| Crystal | System | Functional | Ga–Ge nearest-neighbour bond length for charge 0 [Å] | Distance of the Ga atom from the lattice site, charge 0 [Å] | Ga–Ge nearest-neighbour bond length for charge -1 [Å] | Distance of the Ga atom from the lattice site, charge -1 [Å] |
|---|---|---|---|---|---|---|
| zinc-blende GeSi | Ga_Si | DD-RSH-CAM | 2.42 | 0.01 | 2.42 | 0.01 |